Calculated properties

tetragonal Zr$_8$Fe$_3$Ge (P422)
functional: PET-OMat-S (machine-learned potential)
remark: doubtful: it relaxed to a cell whose proportions differ from the given one's by over 8%
polycrystalline shear modulus in the Voigt-Reuss-Hill approximation: 25.10 GPa
Young's modulus (Voigt–Reuss–Hill average): 69.46 GPa
stiffness matrix element C11: 139.7 GPa
stiffness matrix element C12: 100.7 GPa
stiffness matrix element C13: 70.85 GPa
stiffness matrix element C33: 137.8 GPa